DFT results

Al$_2$FeHg$_2$Mn$_3$ [Fmmm, No. 69] (at the lattice parameters of Mn$_3$FeZn$_2$Al$_2$) was studied in DFT-PBEsol, where its longitudinal acoustic velocity (polycrystalline average) equals 5.774 km/s, its transverse wave speed c$_T$ in a polycrystalline solid equals 2.888 km/s and its θ$_D$^el equals 414.9 K.

ZrTiO4 [Pmmm] (+2.4% uniaxial strain along [010]) was studied in DFT-r2SCAN, where its longest O bond length in the first coordination shell equals 2.163 angstrom and its average transverse strain equals -0.288 %.

Within vdW-DF3-opt2, SrCa3O12 [C2] is found to have an average electron effective mass of 1.61 m₀.

Within DFT-HSE06, F$_8$MnO$_2$V$_2$ [C2/m, No. 12] (pressure: 1 GPa) is found to have a magnetic moment of 0.38 Bohr magnetons per atom.

Within PET-OMAD-S (machine-learned potential), Sc3Rh2Pt [P4/mmm] (-1% biaxial strain in the (001) plane) is found to have a mean atomic volume of 16.4 Å³/atom.

Within DFT-PBEsol, Hf4TeS [Pmma] is found to have an electronic DOS in a window of about ±0.4 eV centered on the Fermi energy of 0.463 states/eV per atom and an energy relative to the P$\bar{6}$m2 ordering with 0% unlike pairs of 49.02 meV per atom.

AgAl$_{15}$Ni$_2$Ti$_3$ [Cm, No. 8] was studied in EAM (force field) (remark: doubtful: it relaxed to a cell whose proportions differ from the given one's by over 8%), where its mean atomic volume equals 16.4 Å³/atom.

InSr$_2$ [P$\bar{6}$2m, No. 189] was studied in r2SCAN+SOC, where its enthalpy of formation equals -0.41 eV per atom.

Within DFT-HSE06, LaLuP$_2$ [P4/mmm, No. 123] is found to have an electronic DOS in a window of about ±0.2 eV centered on the Fermi energy of 0.032 states/eV per atom.

Ge$_2$Zr [P6$_2$22, No. 180] was studied in DFT-HSE06 (remark: doubtful: it includes the strain energy of another functional's geometry), where its enthalpy of formation equals -0.56 eV per atom.

Within LDA (VWN), CsLaS$_2$ [R$\bar{3}$m, No. 166] (remark: doubtful) is found to have an orientationally averaged effective hole mass (harmonic average) of 0.780 m₀.

Within DFT-PBEsol, Co$_3$Ni$_2$PtW$_2$ [Pmm2, No. 25] ([001] axis strained uniaxially by -0.75%) is found to have a mean atomic volume of 12.0 Å³/atom.

RhTi$_2$ [I4/mmm, No. 139] (pressure: 7.5 GPa) was studied in DFT-PBEsol, where its mean atomic volume equals 14.3 Å³/atom.

Within LDA+U, ScCr2AlO6 [R3] (+1.6% uniaxial strain along [0001], other dimensions held) is found to have a highest spin moment of any atom of 2.603 μB, an E$_{strain}$ of 2.564 meV per atom and a tension-positive uniaxial stress of 5.360 GPa.

Within DFT-r2SCAN, Nb (+1.6% (110) biaxial strain, out-of-plane dimension fixed) is found to have an electronic DOS in a window of about ±0.2 eV centered on the Fermi energy of 1.526 states/eV per atom, a mean Fermi speed of 5.568 10⁵ m/s, an E$_{strain}$ of 9.028 meV per atom and a ⟨σ$_∥$⟩ (tension positive) of 5.529 GPa.

Within DFT-HSE06, AuSbSn [F$\bar{4}$3m, No. 216] (remark: doubtful: it includes the strain energy of another functional's geometry) is found to have an enthalpy of formation of 0.00 eV per atom.

Co4Ni3Ga [I4/mmm] (+1% biaxial strain in the (001) plane) was studied in MS1, where its magnetic moment equals 1.06 Bohr magnetons per atom.

Ni$_3$Si$_2$Ti [P$\bar{6}$m2, No. 187] (at the lattice parameters of VNi$_3$Si$_2$) was studied in DFT-PBEsol, where its electronic DOS in a window of about ±0.2 eV centered on the Fermi energy equals 0.742 states/eV per atom, its spin polarization near the Fermi level equals 5.76 % and its highest spin moment of any atom equals 0.183 μB.

BaSb$_2$Zn [P4/nmm, No. 129] (+2.4% (001) biaxial strain) was studied in r2SCAN+SOC, where its mean atomic volume equals 31.2 Å³/atom.

Al$_2$Mn$_3$Sn [Cmmm, No. 65] was studied in rVV10, where its enthalpy of formation equals -0.05 eV per atom.

Within PET-OMAD-S+D3(BJ) (machine-learned potential), ZrPt2S6 [C2/m] (-1% uniaxial strain along [010]) (remark: doubtful: it relaxed to a cell whose proportions differ from the given one's by over 8%) is found to have a mean atomic volume of 17.7 Å³/atom.

CsMnCl3 [Pm-3m] was studied in DFT-r2SCAN, where its enthalpy of formation equals -1.94 eV per atom. Experiment gives CsMnCl3 (CsMnCl3-I, rhombohedral, R-3m) a formation enthalpy of -228.8 kcal/mol, or -1.984 eV/atom (298 K, solution calorimetry).

Within WC, C$_2$SiTi [R3m, No. 160] (R3m atomic arrangement with 38% mixed pairs) (remark: doubtful: it includes the strain energy of another functional's geometry) is found to have an energy relative to the R3m ordering with 25% unlike pairs of 24.59 meV per atom.

Within MACE-MPA-0 (machine-learned potential), Hf$_3$N$_6$VZr$_2$ [P3m1, No. 156] (-1% (0001) biaxial strain) is found to have an E$_{strain}$ of 3.661 meV per atom and a ⟨σ$_∥$⟩ (tension positive) of -5.183 GPa.

Ag$_2$AuSn [P3m1, No. 156] was studied in DFT-PBEsol, where its mean atomic volume equals 18.8 Å³/atom.

Within DFT-PBEsol, GeHf2C2Sn [I-4m2] is found to have a mass density of 8.519 g cm⁻³, a mean nearest-neighbour distance of 2.238 angstrom, an a-axis length of 3.408 angstrom, a cell parameter along the c axis of 19.21 angstrom and a mean bond length between the Hf site and its 2 nearest neighbours of 2.120 angstrom.

Within GFN1-xTB (tight binding), InP (shear strain of +4.5% between the [001] and [110] directions) is found to have an E$_{strain}$ of 5.646 meV per atom and a shear component of the stress tensor of 1.522 GPa.

In$_2$IrMg$_4$Ni [P$\bar{6}$m2, No. 187] was studied in optB88-vdW, where its computed energy gap equals 0.00 eV.

CoFe$_4$MnNi$_2$Pt$_4$ [P4mm, No. 99] was studied in PBEsol+DMFT, where its largest persistent d-electron local moment in the paramagnet equals 3.502 μB and its largest instantaneous d-shell magnetic moment equals 3.671 μB.

Within DFT-PBEsol, Ca$_2$O$_4$Pb [I4/mmm, No. 139] (at the lattice parameters of Ca$_2$ZrO$_4$) is found to have an orientationally averaged effective hole mass (harmonic average) of 0.573 m₀.

MoTaW$_5$ [Fmm2, No. 42] (-4.5% (001) biaxial strain) was studied in EAM (force field), where its E$_{strain}$ equals 120.2 meV per atom and its ⟨σ$_∥$⟩ (tension positive) equals -28.83 GPa.

BaBiCuS$_3$ [P2$_1$/m, No. 11] (+1.5% uniaxial deformation along [010], cell otherwise fixed) was studied in DFT-r2SCAN, where its E$_{strain}$ equals 1.645 meV per atom and its tension-positive uniaxial stress equals 1.509 GPa.